crystal & system & theory & remark & result \\
\hline
the aqueous cleavage of the Ga-Sb bond of GaCl2(H2O)-SbH2 (a cluster model of GaSb) by HCl & 3 further explicit waters, etchant at 1 mol/L, its parts already together, a path on which the metal first binds the new group & ωB97M-V/C-PCM//B3LYP-D4 & this method missed its lab check; includes the metal's uptake of water; the metal may hold too few waters & Gibbs energy of the product complex relative to the separated reactants (25 °C) -19.2 kJ/mol \\
bare TiN(100) & tetrakis(dimethylamido)molybdenum adsorbed on a full inhibitor layer of aniline (bound by aniline → C6H6N* + ½ H2; 4.5 per nm²), less one molecule per cell,, 1.78 nm² cell & rev-vdW-DF2//r²SCAN+rVV10 & not checked against measurements & molecular adsorption energy (negative if bound) -0.68 eV \\